Calculated properties

r2SCAN with semicore states predicts that a Zn atom (bonded to 4 O at 1.91 to 2.25 Å) in In-Zn-O in the amorphous phase (In:Zn at. ratio 1:1) (defect-free, melt-quenched sample 5) (remark: such values missed their lab check; a learned potential made the glass) has a ⁶⁷Zn C_Q of 38.4 MHz.
r²SCAN predicts that a Zn atom (bonded to 5 O; to 6 O without the defect; 3.42 Å from the defect) at an O vacancy (charge 0; the missing O was bonded to 3 Ga; nearest metals Ga at 1.5 Å, Ga at 1.9 Å, Ga at 2.2 Å, Ga at 3.1 Å and Zn at 3.4 Å) in amorphous Ga-Zn oxide (Ga:Zn = 2:1) (remark: such values missed their lab check; a learned potential made the glass; includes a lasting rearrangement of the glass) has a ⁶⁷Zn C_Q of 17.3 MHz and a quadrupole asymmetry parameter η of 0.30.
r2SCAN with semicore states gives a Zn atom (bonded to 4 O at 1.91 to 2.12 Å) in amorphous phase of In-Ga-Zn-O with 2:1:1 cation stoichiometry (defect-free, melt-quenched sample 8) (remark: such values missed their lab check; a learned potential made the glass; the sign means little, as η is near 1) a ⁶⁷Zn C_Q of -22.9 MHz.
LAK on r2SCAN geometries predicts that a Zn atom (bonded to 4 O; 3.17 Å from the defect) at an O vacancy with one H 2.9 Å away (charge -1; as H on metal; the missing O was bonded to 4 Zn; the metals nearest to the vacant site are Zn at 1.5 Å, Zn at 1.6 Å, Zn at 1.8 Å, Zn at 2.3 Å and Zn at 3.2 Å) in In-Zn-O in the amorphous phase (In:Zn at. ratio 1:2) (remark: such values missed their lab check; a learned potential made the glass; it may ionize in a larger cell; metals trap two of the electrons, and in HSE06 such forms are almost never as stable as charge +1) has a ⁶⁷Zn C_Q of 15.9 MHz.
r²SCAN predicts that a Zn atom (bonded to 4 O; 2.48 Å from the defect) at interstitial H (charge -1; as H on metal; nearest metals Zn at 1.6 Å, Zn at 1.7 Å, Ga at 2.5 Å, Zn at 2.5 Å and Ga at 3.0 Å) in amorphous phase of In-Ga-Zn-O with 2:1:3 cation stoichiometry (remark: such values missed their lab check; a learned potential made the glass; usually not the lowest form at this charge) has a ⁶⁷Zn C_Q of 27.0 MHz and a quadrupole asymmetry parameter η of 0.34.
LAK on r2SCAN geometries gives a Zn atom (bonded to 4 O; 1.82 Å from the defect) at an O vacancy (charge +2; the missing O was bonded to 1 Ga and 2 Zn; nearest metals Zn at 1.8 Å, Ga at 2.4 Å, Zn at 2.5 Å, Zn at 2.7 Å and Ga at 2.8 Å) in amorphous phase of In-Ga-Zn-O with 1:3:6 cation stoichiometry (remark: such values missed their lab check; a learned potential made the glass; includes a lasting rearrangement of the glass) a ⁶⁷Zn C_Q of -9.1 MHz.
LAK on r2SCAN geometries predicts that a Zn atom (bonded to 3 O at 1.84 to 1.99 Å) in Ga-Zn-O in the amorphous phase (Ga:Zn at. ratio 1:2) (defect-free, melt-quenched sample 6) (remark: such values missed their lab check; a learned potential made the glass) has a ⁶⁷Zn C_Q of 45.9 MHz.
LAK on r2SCAN geometries predicts that a Zn atom (bonded to 4 O; 3.15 Å from the defect) at an O vacancy with one H 2.0 Å away (charge -1; as H on metal; the missing O was bonded to 1 In, 1 Ga and 1 Zn; the metals nearest to the vacant site are Zn at 1.6 Å, Ga at 1.7 Å, In at 2.3 Å, Zn at 3.4 Å and In at 3.4 Å) in amorphous phase of In-Ga-Zn-O with 5:1:6 cation stoichiometry (remark: such values missed their lab check; a learned potential made the glass; it may ionize in a larger cell; metals trap two of the electrons, and in HSE06 such forms are almost never as stable as charge +1) has a ⁶⁷Zn C_Q of -17.6 MHz.